Simulation summary

Compound  Symmetry  Functional  Remark  Magnetic moment [μB/atom]
Na2Ni3O5 (sodium nickel oxide)  C2/m  r2SCAN+U+rVV10  the magnetic order is undecided  0.0